{"compound": "YThAsTe2", "space_group": "P21/m", "method": "r2SCAN+rVV10", "atomic volume [Å^3/atom]": 33.0}
{"compound": "triclinic NaY11Zr3TcO24", "space_group": "P1, #1", "method": "r2SCANh", "atomic volume [Å^3/atom]": 14.5}
{"compound": "hexagonal V3B8", "space_group": "P6/mmm, #191", "method": "DFT (PBEsol)", "atomic volume [Å^3/atom]": 7.5}
{"compound": "monoclinic Sr11CaGdBi11Cu12S36", "space_group": "Pm, #6", "method": "DFT (r2SCAN)", "atomic volume [Å^3/atom]": 22.6}
{"compound": "tetragonal Fr2Sr2Ta3O10", "space_group": "I4/mmm, #139", "method": "r2SCAN+rVV10", "atomic volume [Å^3/atom]": 15.5}
{"compound": "trigonal Ni3ZnGa2", "space_group": "P-3m1, #164", "method": "DFT (r2SCAN)", "atomic volume [Å^3/atom]": 11.8}
{"compound": "hexagonal Co3Ni2BeGe3", "space_group": "P6_3/mmc, #194", "method": "DFT (r2SCAN)", "atomic volume [Å^3/atom]": 11.4}
{"compound": "cubic Sc2RuGa", "space_group": "Fm-3m, #225", "method": "DFT (r2SCAN)", "atomic volume [Å^3/atom]": 17.4}